First-principles data

[r2SCAN+rVV10] F-43m ZnTe(110) on F-43m CdSe(110) (remark: this method missed its lab check): band offset CBM(ZnTe) − CBM(CdSe) = 1.51 eV [observed: the interface of ZnTe with CdSe (zincblende): conduction band offset 1.22 eV (in size, film, type II alignment, x-ray photoelectron spectroscopy)]